crystal; space group; system; functional; remark; result
Ag2SbAlTe4; I-4; -; r²SCAN; -; volume 34.0 Å3/atom
TiNbC; R3m; -; GGA-PBEsol; without LO-TO splitting; highest-frequency Γ mode without LO–TO splitting 671 cm-1
ordered In0.5Al0.5Au; P4/mmm; -; AM05; -; volume 18.3 Å3/atom
Ta5Pd; P4/mmm; -; BEEF-vdW; -; electronic DOS in a window of about ±0.2 eV centered on the Fermi energy 1.008 states/eV per atom
MgHg2O3; Immm; -; N12; -; calculated energy band gap 0.00 eV
LiCa2AgF6; R3; -; r²SCAN; -; "lowest q = 0 optical phonon frequency ν_opt (minus sign if imaginary) 59.19 cm-1; average ε∞ 2.264; n∞ (orientational average) 1.505; birefringence Δn (ne − no) -0.007"
ReAg8; I4/mmm; -; GGA-PBEsol; without LO-TO splitting; highest-frequency Γ mode without LO–TO splitting 166 cm-1
LiH; R3m; -; r²SCAN; -; calculated energy band gap 3.81 eV
ordered TiTe2.5Se0.5; Pm; -; r2SCAN+D3(BJ); -; "density ρ 6.497 g/cm3; average nearest-neighbor distance 2.730 Å; cell parameter a 5.746 Å; unit-cell edge length b 3.705 Å; c-axis length 9.911 Å; conventional unit-cell parameter β 100.2 deg"
Hf4InGeN2; P-6m2; -; GGA-PBEsol; -; "electronic DOS in a window of about ±0.2 eV centered on the Fermi energy 0.374 states/eV per atom; G_VRH 89.17 GPa; aggregate Young's modulus Y (VRH) 227.1 GPa; elastic stiffness c11 269.0 GPa; elastic stiffness c12 92.42 GPa; elastic stiffness c13 132.0 GPa"
ordered Zr2.5Ti0.5Sn; I4/mmm; -; SevenNet-l3i5 (machine-learned potential); -; bulk elastic modulus 107 GPa
Ca6Sn2O; Fm-3m; -; SevenNet-l3i5 (machine-learned potential); -; "polycrystalline P-wave velocity 4.315 km/s; S-wave velocity of the polycrystalline material 2.495 km/s; Debye characteristic temperature from elastic data 275.2 K"
LaRhP; I41md; -; HSE; -; volume 20.3 Å3/atom
Mg2ZnO3; P3m1; at 12 GPa; vdW-DF2; -; calculated energy band gap 2.15 eV
Ca2ZnAs2; Cmc21; -; GGA-PBEsol; doubtful; ε(0) 18.2
TiPt2S2Se4; P3m1; -0.5% biaxial strain in the (0001) plane; r2SCAN+D3(BJ)-ATM; doubtful: so small a gap may close between the k-points; calculated energy band gap 0.05 eV
Zr3O4; I4/mmm; -; DFT-LDA; -; electronic DOS in a window of about ±0.2 eV centered on the Fermi energy 0.209 states/eV per atom
MgHg2Se2Te; Cmc21; -; HSE; -; calculated min. direct gap 0.431 eV
ordered Cd0.25Zn0.75S0.5Te0.5; R3m; -; GGA-PBEsol; -; volume 24.7 Å3/atom
TaAu2; P63/mmc; -; DFT-LDA; doubtful: it includes the strain energy of another functional's geometry; formation energy from the elements 0.07 eV per atom
CsRb4ICl4; Imm2; -; r²SCAN; doubtful; direction-averaged hole mass mh (harmonic mean) 2.067 m0
Ti4V; I4/m; -; SevenNet-l3i5 (machine-learned potential); -; formation energy from the elements 0.01 eV per atom
Sr2LaNbO6; C2/m; -; BEEF-vdW; -; direction-averaged hole mass mh (harmonic mean) 3.545 m0
HfVSi2O7; C2; -; HSE; -; highest spin moment of any atom 2.436 μ_B